First-principles data

Er5Si3C in P63/mcm, No. 193 by r2SCAN -> ⟨V_Bader⟩(Er) 16.4 Å³, ⟨V_Bader⟩(Si) 30.9 Å³, ⟨V_Bader⟩(C) 16.5 Å³
EuNi2P4 in Fddd, No. 70 by r2SCAN -> volume per atom 16.3 Å³ per atom